Within HSE06-D3(BJ)//r²SCAN+rVV10, the reaction [C2H3O2]* + Hf(NMe2)4 → NMe2* + [C2H3O2]Hf(NMe2)3 (Hf(NMe2)4 = tetrakis(dimethylamido)hafnium) at a full inhibitor layer of acetic acid (bound by AcOH + OH* → C2H3O2* + H2O; 3.4 per nm²), less one molecule per cell, on a-SiO2 (4.1 OH/nm²) (1.45 nm² cell) (remark: not checked against measurements; an unconfirmed saddle; one patch of a glass that a learned potential made; the slab has a lower form) is found to have a transition-state energy relative to the separated reactants of -0.49 eV and an activation barrier from the adsorbed state of 0.40 eV.